Task: estimate the r2SCAN result for rhombohedral ordered SnSi₁.₅Ge₀.₅C₂ (R3m, rhombohedral) (-0.5% biaxial strain in the (0001) plane).
Answer: density of states N(E) averaged over approximately E_F ± 0.2 eV 0.091 states/eV per atom

Q: What does LDA give for rhombohedral C₃Pb₂Si₃Sn₂ (R3m, rhombohedral)?
A: The density of states N(E) averaged over approximately E_F ± 0.2 eV is 0.289 states/eV per atom.

Task: estimate the PBEsol result for tetragonal Ba₂FeNbO₆ (P4/mmm, tetragonal) (+2% biaxial strain in the (001) plane).
Answer: density of states N(E) averaged over approximately E_F ± 0.2 eV 0.275 states/eV per atom, near-E_F spin polarization -35.86 %, largest atomic spin magnetic moment 3.376 μB, strain energy E_s 9.180 meV/atom and average in-plane normal stress (+ tensile, − compressive) 5.467 GPa

Q: What does LDA give for hexagonal INbP (P6̄m2, hexagonal) (at 1 GPa)?
A: The density of states N(E) averaged over approximately E_F ± 0.2 eV is 0.580 states/eV per atom.

Task: estimate the MS2 result for a 2D slab of HfNbS₄.
Answer: density of states N(E) averaged over approximately E_F ± 0.2 eV 0.360 states/eV per atom

Q: What does PBE give for SiC (P63/mmc)?
A: The density of states N(E) averaged over approximately E_F ± 0.2 eV is 0.117 states/eV per atom and the relative energy vs. the P3m1 polymorph is 558.7 meV/atom.

Task: estimate the r2SCAN result for tetragonal Al₂NbNi (I4̄m2, tetragonal) (+3% biaxial strain in the (001) plane, other dimensions held).
Answer: density of states N(E) averaged over approximately E_F ± 0.2 eV 0.846 states/eV per atom, strain energy E_s 26.08 meV/atom and average in-plane normal stress (+ tensile, − compressive) 9.226 GPa

Q: What does AM05 give for tetragonal N₂VW (P4/mmm, tetragonal)?
A: The density of states N(E) averaged over approximately E_F ± 0.2 eV is 0.767 states/eV per atom and the average Fermi velocity is 4.396 10⁵ m/s.

Task: estimate the PBE result for hexagonal B₆Mg₂W (P6/mmm, hexagonal).
Answer: density of states N(E) averaged over approximately E_F ± 0.2 eV 0.248 states/eV per atom

Task: estimate the PBEsol result for Pb2NbZrO6 (Fm-3m).
Answer: density of states N(E) averaged over approximately E_F ± 0.2 eV 0.394 states/eV per atom

Task: estimate the PBEsol result for tetragonal HgPb₂Sn₂Te₅ (P4mm, tetragonal) (-1% biaxial strain in the (001) plane) (remark: doubtful: the k-mesh, or the interpolation on it, may be too coarse).
Answer: density of states N(E) averaged over approximately E_F ± 0.2 eV 0.299 states/eV per atom, strain energy E_s 2.180 meV/atom and average in-plane normal stress (+ tensile, − compressive) -1.106 GPa

Q: What does r2SCAN give for Ir4GeSi (R-3m)?
A: The density of states N(E) averaged over approximately E_F ± 0.2 eV is 0.812 states/eV per atom.